formula & system & theory & remark & intrinsic activation barrier (referenced to the adsorbed reactants) [eV] \\
\hline
α-cristobalite SiO₂(101) with 4.9 NH₂ per nm² & etch step (*O)3Si(NH2) + HCl(g) → (*O)3SiCl + NH3(g) (HCl replacing NH2), 1.63 nm² supercell & r2SCAN+rVV10 & this method missed its lab check on barriers; a higher saddle may lie on the way; a lower path may exist; a proton is already shared or passed in the adsorbed state; the saddle covers only a later part of the step; the surface is metastable, as it has a lower form & 1.21 \\